{"formula": "cubic BAs", "sg": "F-43m, cubic", "case": "nickel interstitial defect (Ni_i), neutral", "xc": "GGA-PBEsol", "Ni self-force constant (same in all directions) [eV/Å²]": 3.7}
{"formula": "decomposition of an adsorbed C6 chain to adsorbed CCCCC and a carbon adatom on the (0001) surface of ruthenium", "case": "chain-C6: a chain of bare carbon atoms", "xc": "RPBE//rev-vdW-DF2", "remark": "not checked against measurements", "ΔE_rxn (species adsorbed separately) [eV]": -0.52}
{"formula": "adatom of H on free-standing monolayer WS2 (2H) under 4% biaxial tension", "xc": "HSE", "remark": "depends on the cell's size; the carrier is lower when delocalised; the same atoms are lower as another defect; such values missed their lab check", "E(0/1−) - E_VBM [eV]": 1.84, "E_CBM - E(0/1−) [eV]": -0.46, "(0/-1) charge transition level relative to the vacuum level [eV]": -4.04}
{"formula": "the gas-phase silylation SiH2Cl2 + SiH2Cl2 → SiH2ClSiHCl2 + HCl", "xc": "transition-state theory with Eckart tunneling on r2SCAN-D4//ωB97X-D3(BJ)", "remark": "not checked against measurements", "log10 of the high-pressure-limit rate constant (cm³ molecule⁻¹ s⁻¹) at 100 °C": -44.9, "log10 of the high-pressure-limit rate constant (cm³ molecule⁻¹ s⁻¹) at 200 °C": -38.4, "log10 of the high-pressure-limit rate constant (cm³ molecule⁻¹ s⁻¹) at 300 °C": -34.2, "log10 of the high-pressure-limit rate constant (cm³ molecule⁻¹ s⁻¹) at 400 °C": -31.1}
{"formula": "formation of [In(C3H2O4)(H2O)4]⁺(aq) from [In(C3H3O4)(H2O)5]²⁺(aq) with release of H⁺ and H2O into solution", "case": "ligand, in any protonation state: malonate", "xc": "ωB97M-V/C-PCM//B3LYP-D4 with no outer waters and a literature proton hydration energy", "remark": "the same calculation in ωB97M-V/SMD missed its lab check", "dissociation constant (pKa, 25 °C)": -2.9}
{"formula": "base-centered orthorhombic (BCO) TiNi", "case": "r2SCAN structure, axes a < c < b", "xc": "r2SCAN + Boltzmann transport with a constant mean free path", "remark": "this method missed its lab check; the bands' parts of the mean Hall coefficient nearly cancel, so unequal scattering could change even its sign", "ordinary R_H at 295 K (H ∥ a, low-field limit, negative if electron-like) [×10⁻¹⁰ m³/C]": -4.14, "normal Hall coefficient at 295 K (low field along b, negative for n-type conduction) [×10⁻¹⁰ m³/C]": 2.77, "low-field ordinary Hall coefficient R_H at 295 K for B ∥ c [×10⁻¹⁰ m³/C]": -3.85, "ordinary Hall coefficient R_0 in the weak-field limit at 295 K, averaged over directions (negative for electron-like carriers) [×10⁻¹⁰ m³/C]": -1.74}
{"formula": "an isolated pair of neutral Sr and Pt atoms", "case": "lowest electronic state found, classical scattering by the repulsive part of the potential, by centre-of-mass energy", "xc": "scalar-relativistic PBE0", "remark": "not checked against measurements", "σ_m at 100 eV [Å²]": 4.98, "σ_m at 300 eV [Å²]": 3.31, "σ_m at 1000 eV [Å²]": 1.93, "σ_m at 3000 eV [Å²]": 1.07}
{"formula": "reaction Co(CH2CHCH2)(CO)3(g) + Al(C2H5)3(g) → CoAl(s) + 9/2 C2H4(g) + 3 CO(g) + H2(g)", "xc": "r2SCAN+rVV10//rev-vdW-DF2", "remark": "this method missed its lab check, putting depositions too far uphill", "electronic energy of reaction [eV]": 4.61, "free energy change of the reaction at 200 °C, 1 bar of each gas [eV]": -0.15, "free energy change of the reaction at 300 °C, 1 bar of each gas [eV]": -1.02, "free energy change of the reaction at 400 °C, 1 bar of each gas [eV]": -1.88}